Crystal, Space group, System, Theory, Result
SrZnOTe, R3m, -, "Meep, on r2SCAN with the gap of HSE06", extinction ratio of the wire grid at 193 nm 32.0 dB; wire-grid polarizer transmittance at 193 nm 25 %
SrZnOS, "P6_3mc, no. 186", -, r2SCAN meta-GGA, enthalpy of formation -2.1 eV/atom
YSiHBrF3, "Pm, no. 6", -, r2SCAN meta-GGA, elastic shear modulus 12 GPa; Young's modulus 30 GPa
Se8S, "P2/c, no. 13", "temperature: 600, bands: hse06, carriers: holes, doping: 19", r2SCAN's bands fitted to HSE06's (with spin-orbit coupling), "HSE06 band gap of the underlying bands, including spin–orbit coupling 1.55 eV"